formula & symmetry & measured & method & result \\
\hline
Ba4Sb2IBr & R-3m & - & r²SCAN with spin-orbit coupling & r2SCAN spin splitting at the valence band maximum 0.000 meV; valence-band-edge Rashba constant calculated with r²SCAN 0.00 eV Å; CB-edge spin splitting Δ$_c$ from r2SCAN 0.000 meV; Rashba parameter at the conduction band minimum (r2SCAN) 0.00 eV Å; valley splitting at the valence band maximum (r2SCAN) 0.000 meV \\
BeF$_2$ & I4$_1$32 & BeF2 (amorphous): density 1.986 g/cm³ (298 K); BeF2 (cristobalite): cohesive energy 4.94 eV per atom & GGA-PBE & mass density 1.08 g/cm³; ΔE vs. competing phases 84 meV/atom; cohesive energy of the solid 5.19 eV per atom \\
O$_3$Sb$_2$Se$_2$Sr$_2$ & C2 & - & r²SCAN & net magnetization 0.00 μB per atom \\
CrO$_3$V & R$\bar{3}$ & - & r²SCAN+U & max. atomic moment 2.41 μ_B; magnetization 0.00 T; energy gain of the FM state over the most stable alternative spin configuration -21.8 meV per magnetic atom \\
Br$_6$Cs$_2$MnNa & I4/mmm & - & r²SCAN+U+rVV10 & volume per atom 32.0 Å3/atom \\
Cl$_3$Cs$_4$SbZn & P3m1 & - & HSE & theoretical band gap E$_g$ 1.23 eV \\
Cu$_3$F$_6$Fe & P$\bar{3}$1m & - & r²SCAN & net magnetization 0.00 μB per atom \\
CaEuO$_6$Zr$_2$ & Pmc2$_1$ & - & r²SCAN+U, with Eu²⁺ and U = 5 eV & energy gap E$_g$ including the 4f states at the r2SCAN+U level 1.90 eV \\